Computed values

| Compound | Space group | Case | Theory | Remark | Result |
|---|---|---|---|---|---|
| wüstite (ferrous oxide) | - | +2% biaxial strain in the (001) plane | DFT (PBEsol) | - | net magnetic moment 1.97 μB/atom |
| CrSBr | - | sheet, +2.4% uniaxial strain in its plane, at right angles to a shortest lattice vector | WC | - | ionization energy 6.01 eV |
| AlBNSb | P-6m2 | - | PBE+D3 | without LO-TO splitting | highest zone-center phonon frequency 914 cm-1 |
| TaMo | R-3m | - | PET-OMat-S (machine-learned potential) | - | volume 16.9 Å³/atom |